First-principles data

Crystal, Symmetry, Theory, Remark, Result
Cs2AuF, "R-3m, rhombohedral", vdW-DF2, -, hole effective mass (harmonic mean over directions) 2.634 m_0; G_Hill 7.20 GPa; Hill Young's modulus E_H 19.29 GPa; stiffness matrix element C11 27.65 GPa; stiffness matrix element C12 14.13 GPa
Al3PAsSb, "C222_1, orthorhombic", WC, -, hole effective mass (harmonic mean over directions) 0.286 m_0
AgMg2GaSe4, "I-42m, tetragonal", TASK, doubtful, hole effective mass (harmonic mean over directions) 0.921 m_0
CsAgSnCl6, "P312, trigonal", DFT (PBEsol), doubtful, hole effective mass (harmonic mean over directions) 5.052 m_0